DFT results

formula, space group, theory, result
Au5Zn2In, Cmmm, r²SCAN, states at the Fermi level 0.22 per eV per atom
NaYbCu2F8, I422, r²SCAN+U, mean Bader basin volume (Na) 7.8 Å³; mean Bader basin volume (Yb) 11.4 Å³; mean Bader basin volume (Cu) 9.9 Å³; mean Bader basin volume (F) 13.1 Å³